Relaxed structures from a DFT study of Ga on As's site next to interstitial H in GaAs (F-43m)

They can include metastable forms and reference structures, such as a clean host or a free molecule. Learned potentials proposed many of the starting structures, and made any amorphous part.

A periodic cell (As127Ga129H, net moment 1 μB), relaxed in HSE06:
257
Lattice="-11.367 11.367 11.367 11.367 -11.367 11.367 11.367 11.367 -11.367" pbc="T T T"
Ga 11.363 11.36 -11.357
As 12.787 9.941 -9.94
As 9.939 12.786 -9.941
Ga 11.369 8.522 -8.521
Ga 8.524 11.366 -8.522
As 7.114 7.109 -7.111
As 12.789 7.102 -7.102
As 9.95 9.947 -7.105
As 7.103 12.791 -7.103
Ga 5.703 5.694 -5.679
Ga 11.367 5.683 -5.681
Ga 17.051 5.68 -5.681
Ga 8.531 8.53 -5.684
Ga 5.686 11.372 -5.682
As 7.112 4.266 -4.263
As 18.47 4.26 -4.259
As 9.947 7.106 -4.263
As 4.319 7.154 -4.265
As 7.127 9.969 -4.265
As 4.263 12.789 -4.261
Ga 2.88 5.767 -2.863
Ga 11.366 2.84 -2.841
Ga 17.05 2.837 -2.838
Ga 5.677 2.878 -2.83
Ga 8.528 5.689 -2.837
Ga 14.21 5.677 -2.847
Ga 11.368 8.527 -2.844
Ga 5.719 8.558 -2.839
Ga 2.846 11.367 -2.838
Ga 8.539 11.382 -2.843
Ga 5.685 14.21 -2.842
Ga 2.843 17.051 -2.841
As 7.095 1.427 -1.425
As 12.787 1.42 -1.421
As 18.467 1.415 -1.416
As 4.262 4.298 -1.415
As 9.945 4.26 -1.421
As 15.629 4.262 -1.421
As 1.445 7.135 -1.39
As 7.11 7.109 -1.416
As 12.785 7.093 -1.432
As 9.947 9.948 -1.423
As 4.268 9.95 -1.416
As 1.421 12.788 -1.421
As 7.107 12.791 -1.421
As 4.263 15.63 -1.421
As 1.423 18.472 -1.421
Ga 5.678 0.006 -0.001
Ga 11.364 0.001 -0.001
Ga 17.046 -0.002 0.001
Ga 8.521 2.842 -0.001
Ga 14.208 2.842 0
Ga 19.866 2.842 0.026
Ga 2.831 2.853 -0.022
Ga 5.691 5.688 0.011
Ga 11.367 5.679 -0.001
Ga 17.045 5.683 0.006
Ga 8.529 8.527 0.002
Ga 14.21 8.507 -0.019
Ga 2.841 8.551 0.026
Ga 0 11.372 0.006
Ga 5.685 11.371 0.001
Ga 2.841 14.209 0
Ga 0.004 17.051 -0.001
As 7.102 -1.419 1.42
As 12.789 -1.418 1.419
As 18.471 -1.421 1.421
As 4.254 1.429 1.41
As 9.944 1.421 1.42
As 15.628 1.422 1.421
As 1.418 4.265 1.416
As 7.11 4.263 1.428
As 12.787 4.261 1.421
As 18.452 4.265 1.439
As 4.265 7.111 1.426
As 9.946 7.099 1.419
As 15.625 7.104 1.423
As 7.104 9.947 1.421
As 12.781 9.915 1.389
As 1.419 9.965 1.439
As -1.421 12.792 1.423
As 4.261 12.789 1.421
As 9.944 12.787 1.42
As 1.422 15.63 1.421
As 7.101 15.628 1.419
As -1.416 18.471 1.419
Ga 5.683 -2.841 2.841
Ga 11.371 -2.839 2.84
Ga 17.051 -2.839 2.842
Ga 2.842 0.004 2.836
Ga 8.524 0 2.841
Ga 14.209 0.004 2.841
Ga -0.001 2.843 2.837
Ga 5.68 2.842 2.836
Ga 11.366 2.841 2.842
Ga -2.841 5.685 2.839
Ga 2.841 5.684 2.837
Ga 8.528 5.681 2.846
Ga 14.206 5.683 2.843
Ga -0.001 8.524 2.839
Ga 5.684 8.527 2.845
Ga 11.365 8.517 2.838
Ga -2.838 11.362 2.841
Ga 8.522 11.366 2.842
Ga 0.001 14.211 2.843
Ga 5.679 14.208 2.841
Ga -2.834 17.052 2.838
Ga 2.842 17.051 2.842
Ga 17.04 2.842 2.853
Ga 2.841 11.377 2.853
As 7.106 -4.265 4.265
As 12.804 -4.263 4.269
As 4.262 -1.419 4.26
As 9.949 -1.423 4.265
As 15.632 -1.414 4.259
As 1.421 1.423 4.259
As 7.102 1.421 4.26
As 12.787 1.421 4.263
As -1.421 4.264 4.26
As 4.261 4.262 4.259
As 9.949 4.262 4.266
As 15.623 4.264 4.27
As -4.261 7.103 4.263
As 1.419 7.104 4.26
As 7.103 7.101 4.262
As 12.787 7.103 4.264
As -1.42 9.944 4.263
As 4.26 9.947 4.264
As 9.941 9.936 4.256
As -4.258 12.785 4.26
As 1.419 12.794 4.269
As 7.096 12.785 4.259
As -1.42 15.631 4.264
As 4.262 15.63 4.263
Ga 11.269 -5.587 5.652
Ga 2.842 -2.841 5.682
Ga 8.502 -2.819 5.683
Ga 14.225 -2.832 5.692
Ga 0.003 0.003 5.681
Ga 5.675 0.009 5.681
Ga 11.37 -0.001 5.686
Ga -2.84 2.845 5.682
Ga 2.838 2.845 5.68
Ga 8.524 2.841 5.682
Ga 14.207 2.841 5.686
Ga -5.683 5.684 5.684
Ga -0.003 5.687 5.68
Ga 5.68 5.68 5.681
Ga 11.367 5.683 5.686
Ga -2.845 8.528 5.682
Ga 2.838 8.524 5.682
Ga 8.52 8.519 5.683
Ga 11.356 11.348 5.688
Ga 0 11.366 5.684
Ga 5.678 11.364 5.685
Ga -2.839 14.208 5.683
Ga 2.842 14.21 5.686
Ga 8.515 14.192 5.692
As 4.262 -4.264 7.102
As 9.907 -4.224 7.147
As 1.421 -1.42 7.102
As 7.09 -1.407 7.109
As 12.791 -1.42 7.108
As -1.412 1.43 7.101
As 4.257 1.427 7.104
As 9.947 1.421 7.102
As -4.262 4.264 7.105
As 1.417 4.266 7.101
As 7.103 4.262 7.102
As 12.79 4.264 7.104
As -7.103 7.105 7.105
As -1.424 7.107 7.104
As 4.253 7.096 7.101
As 9.944 7.103 7.104
As -4.266 9.95 7.105
As 1.42 9.945 7.105
As 7.081 9.923 7.101
As 12.784 9.938 7.104
As 9.896 12.732 7.102
As -7.112 12.796 7.124
As -1.421 12.786 7.105
As 4.261 12.787 7.106
As 1.42 15.627 7.104
Ga 12.65 -6.965 7.355
Ga 5.68 -2.844 8.525
Ga 2.84 0 8.523
Ga 8.528 0.003 8.525
Ga 0.003 2.847 8.524
Ga 5.683 2.843 8.523
Ga 11.373 2.84 8.52
Ga -2.843 5.686 8.525
Ga 2.836 5.681 8.524
Ga 8.524 5.682 8.523
Ga -5.689 8.531 8.526
Ga -0.003 8.527 8.525
Ga 5.668 8.511 8.524
Ga 11.361 8.522 8.53
Ga 8.492 11.331 8.528
Ga -2.847 11.372 8.526
Ga 2.84 11.365 8.525
Ga 8.514 -5.7 8.553
Ga 11.384 -2.831 8.553
As 4.261 -1.423 9.941
As 1.42 1.422 9.944
As 7.107 1.422 9.941
As -1.422 4.265 9.946
As 4.262 4.263 9.944
As 9.957 4.265 9.935
As -4.264 7.108 9.946
As 1.418 7.105 9.946
As 7.102 7.103 9.944
As -1.424 9.948 9.946
As 4.259 9.943 9.946
As -7.111 9.956 9.941
As 12.752 -9.944 9.951
As 9.915 -7.128 9.978
As 7.095 -4.26 9.953
As 9.944 -1.413 9.953
As 9.941 9.941 9.951
Ga 8.544 2.84 11.348
Ga 11.368 -5.685 11.352
Ga 8.526 -2.843 11.368
Ga -0.001 0 11.363
Ga 5.689 -0.005 11.357
Ga -2.842 2.843 11.365
Ga 2.847 2.836 11.362
Ga -5.685 5.686 11.366
Ga -0.001 5.684 11.366
Ga 5.683 5.684 11.363
Ga -8.526 8.53 11.366
Ga -2.843 8.526 11.369
Ga 2.84 8.525 11.366
Ga 8.523 8.521 11.369
As 9.949 -4.265 12.783
As 7.105 -1.422 12.787
As 4.271 1.412 12.777
As 1.424 4.259 12.782
As 7.135 4.269 12.756
As -7.105 7.106 12.787
As -1.419 7.102 12.793
As 4.263 7.106 12.787
Ga 5.688 -2.846 14.208
Ga 2.85 -0.054 14.157
Ga 0.009 2.836 14.2
Ga 5.737 2.834 14.157
Ga -2.845 5.679 14.206
Ga 2.847 5.674 14.201
As 4.265 -1.426 15.627
As 1.416 1.34 15.562
As -1.422 4.246 15.635
As 4.344 4.268 15.562
Ga 2.994 2.689 16.828
Ga 2.843 -2.845 17.05
Ga 5.68 0.004 17.051
H 1.873 3.808 17.266
Ga 2.806 0.007 19.904
Ga -0.086 2.805 19.87

A periodic cell (As127Ga129H, charge -1), relaxed in HSE06:
257
Lattice="-11.367 11.367 11.367 11.367 -11.367 11.367 11.367 11.367 -11.367" pbc="T T T"
Ga 11.368 8.527 -8.529
As 7.116 7.115 -7.104
As 12.786 7.104 -7.106
As 9.95 9.951 -7.106
As 7.103 12.788 -7.105
Ga 17.045 5.686 -5.681
Ga 8.532 8.531 -5.686
Ga 14.204 8.526 -5.684
Ga 5.683 11.365 -5.684
As 7.104 4.266 -4.259
As 4.264 7.1 -4.26
As 9.947 7.106 -4.264
As 15.625 7.105 -4.263
As 7.105 9.946 -4.262
As 4.264 12.787 -4.261
Ga 14.205 5.672 -2.852
Ga 5.722 2.834 -2.803
Ga 17.048 2.844 -2.837
Ga 8.525 5.682 -2.844
Ga 5.681 8.522 -2.844
Ga 11.366 8.523 -2.841
Ga 2.841 11.365 -2.842
Ga 8.526 11.364 -2.841
Ga 5.683 14.209 -2.842
Ga 2.844 17.057 -2.844
As 7.135 1.417 -1.39
As 12.787 1.422 -1.42
As 18.453 1.423 -1.403
As 4.266 4.266 -1.421
As 9.947 4.262 -1.419
As 15.626 4.263 -1.42
As 1.421 7.115 -1.409
As 7.105 7.104 -1.42
As 12.786 7.086 -1.438
As 4.263 9.946 -1.42
As 9.947 9.946 -1.419
As 1.42 12.788 -1.422
As 7.102 12.787 -1.423
As 4.261 15.63 -1.424
As 1.422 18.46 -1.408
Ga 5.683 -0.001 -0.001
Ga 11.37 -0.001 0.002
Ga 17.04 0.003 0.011
Ga 2.839 2.841 -0.011
Ga 8.544 2.84 0.019
Ga 14.206 2.845 0.003
Ga 5.681 5.682 0
Ga 11.365 5.684 0
Ga 2.839 8.531 0.007
Ga 8.527 8.522 0.002
Ga 14.206 8.501 -0.021
Ga 5.684 11.364 0.001
Ga 2.842 14.209 -0.001
Ga 8.525 14.201 0
Ga 0.002 17.045 0.005
As 7.102 -1.418 1.423
As 12.789 -1.423 1.423
As 18.47 -1.42 1.421
As 4.26 1.422 1.417
As 9.961 1.419 1.436
As 15.622 1.423 1.429
As 1.42 4.262 1.417
As 7.106 4.262 1.422
As 12.789 4.267 1.424
As -1.422 7.105 1.422
As 4.261 7.106 1.422
As 9.948 7.105 1.423
As 7.106 9.946 1.422
As 12.814 9.912 1.396
As 1.418 9.951 1.425
As 4.263 12.788 1.42
As 9.94 12.758 1.415
As 1.421 15.625 1.425
As -1.42 18.472 1.42
Ga 5.668 -2.825 2.842
Ga 2.836 0.005 2.837
Ga 8.527 -0.001 2.845
Ga 14.207 -0.002 2.848
Ga 19.892 0.002 2.839
Ga 0 2.841 2.838
Ga 5.682 2.84 2.838
Ga 17.048 2.845 2.845
Ga -2.837 5.678 2.844
Ga 2.838 5.682 2.839
Ga 8.525 5.684 2.84
Ga 14.207 5.694 2.844
Ga -0.004 8.527 2.843
Ga 5.684 8.523 2.841
Ga 11.367 8.541 2.842
Ga 2.841 11.369 2.842
Ga -0.004 14.208 2.842
Ga 5.684 14.208 2.842
Ga 2.842 17.049 2.843
Ga 11.376 2.845 2.851
Ga 8.526 11.343 2.872
As 7.077 -4.234 4.269
As 4.251 -1.41 4.264
As 9.948 -1.423 4.264
As 15.629 -1.425 4.264
As 1.417 1.421 4.261
As 7.105 1.422 4.262
As 12.794 1.422 4.269
As -1.417 4.258 4.263
As 4.254 4.255 4.26
As 9.949 4.267 4.264
As 15.629 4.268 4.264
As -4.25 7.093 4.264
As 1.419 7.104 4.261
As 7.087 7.086 4.261
As 12.789 7.115 4.264
As -1.426 9.947 4.262
As 4.263 9.947 4.261
As 9.921 9.912 4.289
As 1.419 12.789 4.259
As 7.1 12.787 4.265
As -1.425 15.629 4.262
As 4.263 15.628 4.263
Ga 14.21 -2.85 5.685
Ga 8.529 -2.842 5.688
Ga 0 0.002 5.683
Ga 5.684 0.001 5.684
Ga 11.372 -0.002 5.683
Ga -2.843 2.842 5.684
Ga 2.839 2.837 5.684
Ga 8.528 2.845 5.681
Ga 14.212 2.846 5.687
Ga -5.686 5.69 5.686
Ga 0.001 5.682 5.684
Ga 5.673 5.672 5.68
Ga 11.369 5.694 5.682
Ga -2.842 8.522 5.687
Ga 2.841 8.526 5.679
Ga 8.504 8.501 5.681
Ga -0.005 11.372 5.678
Ga 5.684 11.363 5.688
Ga 11.33 11.391 5.676
Ga -2.853 14.208 5.682
Ga 2.842 14.204 5.681
Ga 8.519 14.203 5.695
Ga -0.003 17.049 5.68
As 7.098 -7.099 7.107
As 12.813 -7.105 7.11
As 9.95 -4.267 7.104
As 1.419 -1.42 7.105
As 7.107 -1.42 7.103
As 12.789 -1.425 7.105
As -1.422 1.421 7.105
As 4.264 1.421 7.105
As 9.954 1.423 7.097
As -4.266 4.263 7.103
As 1.421 4.261 7.105
As 7.105 4.264 7.101
As 12.789 4.268 7.104
As -1.418 7.103 7.105
As 4.262 7.105 7.1
As 9.945 7.104 7.11
As -4.261 9.944 7.103
As 7.102 9.942 7.109
As 12.759 9.942 7.113
As 1.422 9.957 7.093
As -1.425 12.789 7.102
As 4.263 12.788 7.106
As 9.912 12.78 7.132
As 1.418 15.622 7.096
As -7.044 12.793 7.165
Ga 8.526 -5.684 8.528
Ga 14.195 -5.678 8.531
Ga 5.683 -2.841 8.524
Ga 11.366 -2.844 8.528
Ga 2.846 -0.004 8.526
Ga 8.536 0.003 8.515
Ga 0 2.841 8.526
Ga 5.688 2.844 8.523
Ga 11.37 2.845 8.523
Ga -2.845 5.682 8.525
Ga 2.844 5.686 8.52
Ga 8.528 5.684 8.525
Ga -5.685 8.527 8.524
Ga 0 8.542 8.509
Ga 5.682 8.526 8.525
Ga 11.381 8.518 8.534
Ga -2.843 11.366 8.525
Ga 2.842 11.368 8.526
Ga 8.504 11.376 8.543
Ga -0.004 14.207 8.524
As 9.948 -7.106 9.946
As 7.104 -4.262 9.946
As 4.266 -1.425 9.944
As 9.946 -1.42 9.945
As 1.423 1.42 9.942
As 7.122 1.423 9.928
As -1.423 4.264 9.945
As 4.265 4.268 9.94
As 9.947 4.262 9.947
As -4.263 7.105 9.946
As 1.427 7.133 9.919
As 7.105 7.105 9.946
As -7.106 9.944 9.948
As -1.419 9.949 9.944
As 4.262 9.947 9.949
As 9.944 9.946 9.943
Ga 5.701 0.009 11.346
Ga 0.001 5.726 11.323
Ga 8.525 -8.523 11.366
Ga 5.683 -5.683 11.37
Ga 11.363 -5.682 11.366
Ga 8.523 -2.838 11.37
Ga 0.03 -0.024 11.368
Ga 11.364 0.002 11.367
Ga 2.853 2.836 11.361
Ga 8.524 2.844 11.367
Ga -5.684 5.682 11.364
Ga 5.686 5.683 11.368
Ga -8.522 8.522 11.367
Ga -2.844 8.531 11.365
Ga 2.846 8.525 11.371
Ga 8.528 8.529 11.365
As 1.422 4.321 12.719
As 9.947 -9.947 12.784
As 7.105 -7.105 12.789
As 4.268 -4.263 12.787
As 7.101 -1.421 12.786
As 4.29 1.413 12.754
As 9.942 1.42 12.789
As -4.265 4.264 12.786
As 7.104 4.261 12.79
As -7.104 7.103 12.79
As -1.427 7.111 12.782
As 4.262 7.1 12.792
As -9.947 9.947 12.783
Ga -0.147 3.012 14.062
Ga 5.692 -2.849 14.223
Ga 2.834 0.024 14.172
Ga 8.514 0.003 14.21
Ga 5.666 2.846 14.209
Ga -2.886 5.726 14.209
Ga 2.848 5.668 14.222
Ga 8.524 5.685 14.205
Ga 0 8.521 14.209
Ga 5.686 8.523 14.208
H 0.969 2.653 15.179
As 4.271 -1.425 15.601
As 7.094 1.421 15.63
As -1.49 4.32 15.631
As 1.42 7.099 15.629
As 4.268 4.262 15.655
Ga 1.584 1.228 15.794
Ga 2.839 -2.811 17.048
Ga 5.689 5.689 17.037
Ga 5.668 -0.006 17.053
Ga 2.872 2.782 17.081
Ga 0.012 5.669 17.057
As 4.257 -4.253 18.466
Ga 2.844 -0.006 19.877
Ga 0 2.846 19.875
As 1.421 1.421 21.303
Ga 0.001 0.003 22.723

A periodic cell (As127Ga129H, charge +1), relaxed in DD-r2SCAN (8.6% exact exchange):
257
Lattice="-11.3152 11.3152 11.3152 11.3152 -11.3152 11.3152 11.3152 11.3152 -11.3152" pbc="T T T"
Ga 11.301 11.306 -11.297
As 12.73 9.896 -9.894
As 9.892 12.724 -9.886
Ga 11.315 8.483 -8.482
Ga 8.482 11.31 -8.476
As 12.729 7.069 -7.069
As 9.904 9.9 -7.069
As 7.07 12.732 -7.068
Ga 5.686 5.67 -5.653
Ga 11.315 5.656 -5.654
Ga 16.963 5.653 -5.654
Ga 8.494 8.49 -5.655
Ga 14.142 8.486 -5.659
Ga 5.663 11.322 -5.652
As 7.081 4.247 -4.242
As 12.727 4.24 -4.241
As 18.373 4.236 -4.236
As 4.312 7.131 -4.247
As 9.902 7.072 -4.242
As 15.555 7.07 -4.244
As 7.097 9.925 -4.245
As 4.244 12.733 -4.241
Ga 11.313 2.826 -2.826
Ga 16.962 2.817 -2.816
Ga 5.648 2.871 -2.82
Ga 14.142 5.65 -2.832
Ga 8.492 5.663 -2.821
Ga 2.888 5.788 -2.831
Ga 5.702 8.528 -2.816
Ga 11.317 8.486 -2.83
Ga 2.84 11.325 -2.816
Ga 8.503 11.331 -2.829
Ga 5.66 14.148 -2.828
Ga 2.831 16.975 -2.826
As 7.057 1.424 -1.421
As 12.729 1.412 -1.412
As 18.379 1.406 -1.405
As 9.9 4.239 -1.412
As 15.555 4.242 -1.411
As 4.239 4.28 -1.403
As 1.442 7.109 -1.365
As 7.08 7.077 -1.406
As 12.727 7.06 -1.424
As 4.251 9.908 -1.405
As 9.902 9.901 -1.418
As 1.415 12.732 -1.411
As 7.074 12.732 -1.416
As 4.245 15.559 -1.412
As 1.417 18.388 -1.412
Ga 5.649 0.008 -0.003
Ga 11.307 0.002 -0.002
Ga 16.964 -0.006 0.005
Ga 2.815 2.842 -0.01
Ga 8.479 2.831 -0.001
Ga 14.141 2.828 0.003
Ga 19.766 2.818 0.041
Ga 0.003 5.654 -0.001
Ga 5.666 5.671 0.018
Ga 11.315 5.653 0
Ga 16.967 5.653 0.009
Ga 2.839 8.521 0.041
Ga 8.493 8.489 0.005
Ga 14.147 8.465 -0.019
Ga 0.004 11.32 0.009
Ga 5.663 11.323 0.005
Ga 2.829 14.147 0.003
Ga 0.004 16.972 0
As 7.069 -1.412 1.412
As 12.737 -1.411 1.411
As 18.386 -1.416 1.416
As 4.235 1.422 1.405
As 9.897 1.414 1.415
As 15.555 1.416 1.416
As 1.412 4.245 1.419
As 7.076 4.243 1.422
As 12.728 4.242 1.416
As 18.366 4.245 1.438
As -1.412 7.069 1.414
As 4.248 7.08 1.429
As 9.901 7.066 1.414
As 15.556 7.072 1.417
As 1.412 9.921 1.438
As 7.073 9.901 1.416
As 12.724 9.869 1.382
As -1.415 12.732 1.417
As 4.241 12.732 1.416
As 9.894 12.723 1.404
As 1.415 15.559 1.416
As 7.068 15.55 1.411
As -1.409 18.386 1.414
Ga 5.656 -2.825 2.826
Ga 16.977 -2.828 2.829
Ga 2.828 0.004 2.825
Ga 8.482 0.001 2.826
Ga 14.144 0.008 2.831
Ga -0.002 2.828 2.832
Ga 5.653 2.829 2.825
Ga 11.313 2.831 2.829
Ga 16.96 2.828 2.844
Ga -2.829 5.657 2.831
Ga 2.829 5.659 2.832
Ga 8.489 5.657 2.834
Ga 14.142 5.656 2.831
Ga 0 8.486 2.831
Ga 5.662 8.491 2.839
Ga 11.316 8.476 2.825
Ga -2.825 11.309 2.828
Ga 2.829 11.328 2.844
Ga 8.485 11.311 2.829
Ga 0.001 14.145 2.83
Ga 5.649 14.143 2.831
Ga -2.819 16.972 2.825
Ga 2.826 16.974 2.829
As 7.074 -4.252 4.249
As 12.785 -4.237 4.239
As 4.244 -1.415 4.242
As 9.908 -1.417 4.249
As 15.565 -1.404 4.237
As 1.416 1.414 4.243
As 7.072 1.413 4.242
As 12.729 1.418 4.243
As -1.415 4.244 4.244
As 4.243 4.241 4.243
As 9.903 4.243 4.246
As -4.243 7.072 4.245
As 1.413 7.072 4.244
As 7.072 7.068 4.246
As 12.729 7.07 4.244
As -1.415 9.9 4.245
As 4.24 9.902 4.247
As 9.895 9.888 4.236
As -4.239 12.729 4.242
As 7.061 12.723 4.237
As -1.413 15.558 4.244
As 4.239 15.559 4.243
As -4.231 18.392 4.236
As 15.551 4.245 4.251
As 1.412 12.736 4.252
Ga 11.095 -5.438 5.444
Ga 8.475 -2.818 5.65
Ga 14.174 -2.795 5.684
Ga 0.003 0.001 5.657
Ga 5.659 -0.002 5.652
Ga 11.32 0.009 5.661
Ga -2.828 2.831 5.658
Ga 2.83 2.827 5.655
Ga 8.486 2.83 5.656
Ga 14.142 2.831 5.663
Ga -5.658 5.658 5.659
Ga -0.005 5.662 5.656
Ga 5.656 5.654 5.657
Ga 11.316 5.658 5.661
Ga -2.839 8.496 5.656
Ga 2.825 8.485 5.658
Ga 8.482 8.478 5.66
Ga 14.144 8.481 5.657
Ga -0.001 11.315 5.659
Ga 5.65 11.31 5.664
Ga 11.302 11.286 5.662
Ga -2.824 14.143 5.657
Ga 2.826 14.145 5.663
Ga 8.452 14.113 5.684
As 9.899 -4.243 7.145
As 1.415 -1.416 7.07
As 7.074 -1.417 7.082
As 12.736 -1.4 7.079
As -1.406 1.423 7.069
As 4.246 1.411 7.071
As 9.902 1.417 7.071
As -4.243 4.245 7.072
As 1.413 4.244 7.068
As 7.073 4.242 7.07
As 12.733 4.245 7.074
As -7.071 7.073 7.074
As -1.422 7.079 7.07
As 4.234 7.063 7.069
As 9.901 7.07 7.073
As -4.26 9.917 7.072
As 1.412 9.9 7.072
As 7.048 9.875 7.07
As 12.725 9.891 7.073
As -1.416 12.728 7.074
As 4.239 12.728 7.075
As 9.841 12.66 7.068
Ga 12.705 -7.049 7.439
Ga 8.46 -5.702 8.527
Ga 5.654 -2.838 8.487
Ga 11.358 -2.803 8.527
Ga 2.831 -0.005 8.481
Ga 8.495 0.003 8.487
Ga 0.004 2.833 8.482
Ga 5.662 2.826 8.481
Ga 11.322 2.83 8.483
Ga -2.833 5.663 8.482
Ga 2.824 5.652 8.482
Ga 8.486 5.655 8.485
Ga -5.667 8.495 8.485
Ga -0.006 8.49 8.482
Ga 5.641 8.469 8.486
Ga 11.309 8.481 8.494
Ga -2.838 11.324 8.485
Ga 2.824 11.312 8.487
Ga 8.444 11.27 8.5
As 12.692 -9.897 9.912
As 7.067 -4.244 9.909
As 4.244 -1.42 9.895
As 9.901 -1.41 9.909
As 1.415 1.412 9.894
As 7.077 1.413 9.895
As -1.416 4.245 9.895
As 4.245 4.242 9.894
As 9.912 4.245 9.891
As -4.247 7.078 9.899
As 1.412 7.073 9.895
As 7.071 7.071 9.897
As -7.082 9.915 9.894
As -1.421 9.904 9.899
As 4.24 9.898 9.899
As 9.895 9.892 9.909
As 9.863 -7.1 9.95
Ga 8.49 -2.833 11.32
Ga 0.003 -0.005 11.305
Ga 5.667 -0.01 11.302
Ga -2.828 2.83 11.306
Ga 2.841 2.816 11.298
Ga 8.507 2.825 11.296
Ga -5.66 5.665 11.313
Ga -0.001 5.658 11.301
Ga 5.662 5.654 11.305
Ga -8.489 8.493 11.314
Ga -2.834 8.491 11.312
Ga 2.827 8.485 11.306
Ga 8.483 8.479 11.32
As 7.074 -1.417 12.728
As 4.253 1.404 12.715
As 1.42 4.237 12.708
As 7.103 4.249 12.698
As -7.072 7.075 12.73
As -1.41 7.067 12.729
As 4.249 7.078 12.719
Ga 5.663 -2.833 14.144
Ga 2.843 -0.058 14.087
Ga 0.023 2.807 14.104
Ga 5.715 2.814 14.087
Ga 2.85 5.634 14.104
Ga -2.844 5.663 14.127
Ga -0.006 8.501 14.127
As 1.4 1.329 15.484
As 4.328 4.257 15.484
As 4.243 -1.419 15.557
As -1.421 4.187 15.554
Ga 2.961 2.696 16.709
Ga 5.639 0.018 16.969
H 1.824 3.832 17.192
As 4.202 1.455 18.404
Ga 2.786 0.009 19.81
Ga -0.131 2.769 19.799
